{"formula": "Al8Ni4Hf", "sg": "I4/mmm", "xc": "r²SCAN", "mean interband ε2 from 800 to 2500 nm": 40}